Simulation summary

Q: What does DFT (LDA) give for AlAs4BGa2 (Cm, monoclinic)?
A: The electron effective mass is 0.33 m_e.

Task: estimate the DFT-PBEsol result for Hg2Mg2Se3Te (R3m, rhombohedral).
Answer: volume 29.1 Å³/atom

Task: estimate the SCC-DFTB (tight binding) result for hexagonal diamond silicon.
Answer: elastic Debye temperature 628.3 K
As measured, Si (cubic, Fd-3m) has a Debye temperature of 645 K (single crystal).

Task: estimate the DFT-PBEsol result for NiAs-type TiSb (P63/mmc).
Answer: density 6.611 g/cm³, mean distance to the nearest neighbour 2.774 Å, lattice constant a 3.982 Å, lattice constant c 6.206 Å and mean distance from the Ti site to its 8 nearest neighbours 2.856 Å
As measured, it has a = 4.07 Å (NiAs type, X-ray diffraction).

Q: What does DFT-PBE give for O9Pb3SnTi2 (Pm, monoclinic) (+0.8% [010] uniaxial strain)?
A: The lattice constant a is 6.219 Å, the lattice constant b is 3.894 Å, the lattice constant c is 9.114 Å, the density is 7.420 g/cm³, the mean distance to the nearest neighbour is 2.026 Å and the shortest distance from Pb to its first shell of neighbours is 2.454 Å.

Task: estimate the DFT-PBE result for HfN2V (P4/mmm, tetragonal) (spin-polarized, FM) (remark: doubtful).
Answer: magnetic moment 0.30 μB/atom

Task: estimate the PBE+D3(BJ) result for ClNZn2 (P3m1, trigonal) (remark: doubtful).
Answer: elastic constant C44 5.88 GPa and Poisson's ratio (Hill average) 0.346

Task: estimate the DFT-r2SCAN result for Al2TeSe (R3m).
Answer: hole mass (harmonic mean over directions) 0.378 m_e

Q: What does PBE+D3 give for GaInSb2 (P3m1, trigonal) (under biaxial strain of +2% in the (0001) plane)?
A: The density of states within about 0.2 eV of the Fermi level is 0.035 states/eV per atom.

Q: What does DFT-r2SCAN give for nickel oxide (F-43m, cubic) (in the unit cell of ZnO)?
A: The density of states within about 0.2 eV of the Fermi level is 0.805 states/eV per atom, the mean Fermi velocity is 1.904 10⁵ m/s, the spin polarisation near the Fermi level is -99.86 % and the largest spin moment on one atom is 1.640 μB.
As measured, unstrained NiO (Fm-3m) has an ordered moment of 1.77 μB (for Ni).

Task: estimate the PET-OMat-S (machine-learned potential) result for Al2Ga2O8Si (C2/m, monoclinic) (+0.8% [100] uniaxial strain).
Answer: volume 10.2 Å³/atom

Task: estimate the HSE06@PBE result for Pb2GaNbO6 (P4/mmm).
Answer: calculated smallest direct gap 2.712 eV

Q: What does PBE+U give for Co2Mn9O16Zn (C2, monoclinic)?
A: The lattice constant a is 8.265 Å, the lattice constant b is 8.190 Å, the lattice constant c is 9.441 Å and the β of the conventional cell is 90.10 °.

Task: estimate the PBE+D3(BJ) result for B3GaN3Sb (Pmm2, orthorhombic).
Answer: density of states within about 0.2 eV of the Fermi level 0.117 states/eV per atom

Task: estimate the DFT (LDA) result for GaIn4Sb5 (Imm2, orthorhombic).
Answer: volume 32.5 Å³/atom

Task: estimate the DFT (LDA) result for GeNi2Pd2Si3 (Pm, monoclinic) (under biaxial strain of -0.75% in the (010) plane).
Answer: calculated band gap 0.00 eV